DFT results

With SevenNet-l3i5 (machine-learned potential), we obtain for Sr<sub>2</sub>YAgSe<sub>4</sub> [P2/m, #10] an E<sub>form</sub> of -1.6 eV atom⁻¹.